First-principles data

Task: estimate the DFT-r2SCAN result for an Ir adatom on the (210) surface of fcc Ir (unreconstructed surface) (remark: not checked against measurements; this ideal face wouldn't be stable in equilibrium).
Answer: jump attempt frequency across [001] in Vineyard's harmonic transition state theory 18 THz and magnitude of the imaginary mode frequency at the saddle point for the hop across [001] 0.7 THz